First-principles data

Calculations on RhCaSi (#129) with PET-OMAD-S (machine-learned potential) yield an average volume per atom of 19 Å³/atom.